Compound	Symmetry	System	Theory	Remark	E_form [eV atom⁻¹]	experiment
CaZn5Se2Te4	P3m1	-	HSE06 hybrid DFT	-	-0.78	-
Ba2NiLi3Si2	P3m1	-	r2SCAN meta-GGA	-	-0.29	-
InTaNi2	P4/mmm	-	HSE06 hybrid DFT	-	-0.20	-
NbMoN2	P-3m1	-	MACE-MPA-0 (machine-learned potential)	-	-0.67	-
Sb4Te3	R-3m	-	optPBE-vdW	-	-0.09	-
SnGe3	R3m	-	PET-OMAD-S (machine-learned potential)	-	0.05	-
Ti3MnPd4	P4/mmm	-	r²SCAN+rVV10	doubtful: it includes the strain energy of another functional's geometry	-0.52	-
RePtS3Se	P3m1	-	rVV10	-	-0.27	-
Ca3RuO6	C2/m	-	GAM	doubtful: it includes the strain energy of another functional's geometry	-1.81	-
Ta2W3CrN6	C2/m	-	PET-OMat-S (machine-learned potential)	-	-0.55	-
Sr2ScInTe4	P2/m	-	mBEEF	-	-1.34	-
CsRbCu2H4	F-43m	-	r2SCAN meta-GGA	-	-0.13	-
Ti3PtAu2	P4/mmm	-	MACE-MPA-0 (machine-learned potential)	-	-0.49	-
Pt7Ni3	C2/m	FM ordering	DFT (PBEsol)	-	-0.06	Pt0.7Ni0.3 (alloy, Fm-3m): formation enthalpy -0.07502 eV/atom (298 K, solid solution, from solid Pt and Ni)
Ca2InGaN2	P4mm	-	HSE06 hybrid DFT	doubtful: it includes the strain energy of another functional's geometry	-0.63	-
LiGaSe2 (lithium gallium diselenide)	Pccm	-	r²SCAN+D3(BJ)	-	-0.95	-
HfZrSe2Te2	Cm	-	rev-vdW-DF2	-	-1.10	-
CoNi3Al2	P4mm	-	MACE-MPA-0 (machine-learned potential)	-	-0.38	-
rutile titanium(IV) oxide	-	-	vdW-DF-C09	-	-3.38	formation enthalpy -912.7 kJ/mol (rutile, 298 K)
TlSbSeTe	R3m	-	DFT-LDA	doubtful: it includes the strain energy of another functional's geometry	-0.22	-
Rh3IrAl4	P4/mmm	-	SevenNet-0 (machine-learned potential)	-	-1.07	-
Al2Hf2O7	C2/m	-	SCAN	doubtful: it includes the strain energy of another functional's geometry	-3.43	-
Al2RuCu2	I4/mmm	-	DFT (PBEsol)	-	-0.44	-
Sc2Y2GaN5	R-3m	-	HSE06 hybrid DFT	-	-1.49	-
Mo4SeTe7	P3m1	-	DFT-LDA	doubtful: it includes the strain energy of another functional's geometry	-0.33	-
W2MoS4Te2	P3m1	-	rev-vdW-DF2	-	-0.65	-
TaW3S7Se	P3m1	-	r²SCAN+D3(BJ)	-	-0.99	-
Fe6GaCd	P4/mmm	-	DFT (PBEsol)	-	0.09	-
Ba2AgB2Se6	C2/m	-	MACE-MPA-0 (machine-learned potential)	-	-0.83	-
CaNiPt3S5O3	Cm	-	r2SCAN meta-GGA	not the ground state	-0.80	-
TiNiSi2	Pmn21	-	SevenNet-0 (machine-learned potential)	-	-0.59	-
Mg2Al2Se3Te2	P-3m1	-	rev-vdW-DF2	-	-0.90	-